Calculated properties

Task: estimate the r2SCAN result for Mn₄YLa₃Si₄ (P4mm, tetragonal).
Answer: bulk modulus 66 GPa